* amorphous In-Ga-Zn oxide (In:Ga:Zn = 3:1:2), O vacancy (charge +1; the missing O was bonded to 2 In, 1 Ga and 1 Zn; nearest metals In at 1.7 Å, In at 1.9 Å, Ga at 2.2 Å, Zn at 3.0 Å and Ga at 3.4 Å): hybrid DFT (HSE06) (remark: not checked against measurements; a learned potential made the glass; it may ionize in a larger cell) ΔE vs. the mean of the q+1 and q−1 charge states (state q never stable if ΔE > 0) 0.57 eV